Computed values

At the rev-vdW-DF2 with HSE06 band edges level, Er on Si's site in zinc-blende GeSi in F-43m (with the pure elements as reservoirs) (remark: the guest's 4f shell is frozen; not checked against measurements) shows a formation energy with the Fermi level at midgap of 1.46 eV and a lowest-formation-energy charge state at midgap of -1 e.